Simulation summary

GFN1-xTB (tight binding) gives lithium mercury silicide (LiHgSi12) (space group P6/mmm) a mean density of states in a window of roughly ±0.4 eV centred on EF of 0.469 states/eV per atom.
PBE+D3(BJ) gives W2MoReSe8 (space group P3m1) a mean density of states in a window of roughly ±0.4 eV centred on EF of 0.253 states/eV per atom, a spin polarization around the Fermi energy of 10.58 % and a largest local spin magnetic moment μ_spin of 0.236 μ_B.
DFT (r2SCAN) predicts that tungsten titanium molybdenum telluride (WTiMo2Te8) (space group Pmm2) has a mean density of states in a window of roughly ±0.4 eV centred on EF of 0.386 states/eV per atom.
DFT (PBEsol) gives Hf2Ti5N7 (space group C2/m) (C2/m order with 43% unlike pairs) a mean density of states in a window of roughly ±0.4 eV centred on EF of 0.383 states/eV per atom and an energy measured from that of the C2/m ordering with an unlike-pair fraction of 52% of -5.820 meV per atom.